Calculated properties

Formula, Case, Theory, Remark, Result
reaction Si2H6* → 2 SiH3* on Ru/Si-terminated CsCl-type RuSi(110) precovered with 12.3 F per nm², lateral cell area: 0.97 nm², RPBE//rev-vdW-DF2, not checked against measurements; the surface itself rearranges; the layer rearranges into a lower form than its reference; an adsorbed state may be short-lived; it may split as it lands; the layer has a lower arrangement that the search missed; may include a further rebuilding of the surface, "reaction energy relative to isolated adsorbed species, without coadsorbate interactions 0.69 eV"
polar Pca2₁ HfO₂ with cation-site Sc and anion-site H fractions of 3.12% and 1.56% respectively, "unstressed, a single quasi-random Hf₃₁ScO₆₃H supercell, uniform P reversal in which polar and spacer layers trade places", r2SCAN+rVV10, another path to the same state is lower, transition-state cell volume normalised by the number of cation sites 35.14 Å³; theoretical band gap (at the transition state) 5.16 eV